First-principles data

Pb2MnNbO6 (space group I212121)
functional: r²SCAN+rVV10
theoretical VBM–CBM gap: 0.00 eV

K2HfF6 (space group Cmcm)
functional: DFT-PBE
theoretical VBM–CBM gap: 6.75 eV

KFe3F7 (space group R-3, rhombohedral)
functional: r²SCAN+U+rVV10
theoretical VBM–CBM gap: 2.69 eV

ScCuC (space group F-43m, cubic)
functional: DFT-r2SCAN
theoretical VBM–CBM gap: 1.01 eV